Simulation summary

Within r2SCAN+U, Ni6CrO8 in Fm-3m is found to have an enthalpy of formation of -1.4 eV/atom.
TaVI$_{6}$ in P4$_{2}$/m was studied in r2SCAN+U+rVV10, where its enthalpy of formation equals -0.6 eV/atom.
Within r²SCAN, CaBe(CO$_{3}$)$_{2}$ in P-42$_{1}$m is found to have an enthalpy of formation of -2.2 eV/atom.
Au2InSn2Si3 in R-3m was studied in r²SCAN, where its enthalpy of formation equals 0.0 eV/atom.
Nb$_{2}$V$_{4}$O$_{9}$ in Cc was studied in r²SCAN, where its enthalpy of formation equals -2.6 eV/atom.
Within r²SCAN, TaTc3O12 in Im-3m is found to have an enthalpy of formation of -1.7 eV/atom.
Within r²SCAN, CoPt$_{3}$ in P-6m2 is found to have an enthalpy of formation of -0.1 eV/atom.
Within r²SCAN, Zr$_{2}$Si$_{7}$ in C2/m is found to have an enthalpy of formation of -0.3 eV/atom.
Zn2Al2O5 in Pmc21 was studied in r²SCAN, where its enthalpy of formation equals -2.5 eV/atom.
Mg$_{3}$Fe$_{13}$V$_{8}$O$_{32}$ in C2/m was studied in r²SCAN, where its enthalpy of formation equals -2.2 eV/atom.
Within r²SCAN, double perovskite Ca$_{2}$ScSbO$_{6}$ is found to have an enthalpy of formation of -3.0 eV/atom.
Within r2SCAN+rVV10, Zr$_{2}$Te$_{3}$F$_{2}$ in P2$_{1}$ is found to have an enthalpy of formation of -2.1 eV/atom.
Mg4BAsSe4 in Cmc21 was studied in r2SCAN+rVV10, where its enthalpy of formation equals -1.1 eV/atom.
AlMo$_{3}$O$_{6}$ in R-3 was studied in r²SCAN, where its enthalpy of formation equals -2.2 eV/atom.
Within r2SCAN+rVV10, Sc$_{2}$WTe$_{5}$ in C2/m is found to have an enthalpy of formation of -0.8 eV/atom.
Fe$_{3}$Ru$_{3}$Ag in Cm was studied in r²SCAN, where its enthalpy of formation equals 0.1 eV/atom.